Calculated properties

compound, system, method, remark, largest gap diameter with the least tightly bound molecule missing [Å], fraction of the surface shadowed by the molecules' van der Waals spheres, largest opening diameter [Å], mean z_top of the molecules above the surface [Å]
bare TiN(100), "full inhibitor layer of trimethylamine (bound by NMe3 → C3H8N* + ½ H2), 1.78 nm² cell, 2.8 molecules per nm²", r2SCAN+rVV10, its electronic state is in doubt; this layer may not form, 5.2, 0.78, 2.3, 4.0
amorphous HfO2 with 6.7×10¹⁴ OH/cm², "full inhibitor layer of (diethylamino)trimethylsilane (bound by SiMe3(NEt2) + H* → SiC3H9* + C4H11N), 1.19 nm² cell, 2.5 molecules per nm²", r2SCAN+rVV10, one patch of a glass that a learned potential made, 4.7, 0.75, 3.8, 3.2
clean Ru(0001) surface, "full inhibitor layer of butylsilane (bound by SiH3(nBu) → SiC4H10* + H2), 1.57 nm² cell, 6.3 molecules per nm²", r2SCAN+rVV10, some protons have moved, 0.6, 1, 0.0, 7.8
clean Cu(111) surface, "full inhibitor layer of CF3COOH (bound by CF3COOH → C2O2F3* + ½ H2), 1.48 nm² cell, 6.1 molecules per nm²", r2SCAN+rVV10, -, 2.9, 1, 0.1, 4.6
amorphous SiO2 with 4.1 OH per nm², "full inhibitor layer of phenylphosphonic acid (bound by PhPO3H2 + OH* → PC6H6O3* + H2O), 1.45 nm² cell, 3.4 molecules per nm²", r2SCAN+rVV10, one patch of a glass that a learned potential made; the slab has a lower form, 2.3, 0.96, 1.3, 4.3
clean Mo(110) surface, "full inhibitor layer of phenol (bound by phenol → C6H5O* + ½ H2), 1.54 nm² cell, 2.6 molecules per nm²", r2SCAN+rVV10, -, 5.4, 0.92, 1.2, 2.8
clean Co(0001) surface, "full inhibitor layer of ethanol (bound by EtOH → C2H5O* + ½ H2), 1.47 nm² cell, 5.4 molecules per nm²", r2SCAN+rVV10, -, 2.7, 0.95, 0.4, 4.5